We ran r²SCAN on r²SCAN+rVV10 geometries on a surface Ru atom (bonded to H and 9 Ru; level with the adsorbate-free surface's top heavy atom) beside reacted EtI (split into C2H5 (on Ru) and I (on Ru)) on Ru(0001) (clean surface) (coverage = 0.99/nm2) (remark: other products may be lower) and found that its Bader charge of Ru (ground state) is 0.03 e and its Bader charge of Ru (with the core hole, counting its charge) is -0.24 e.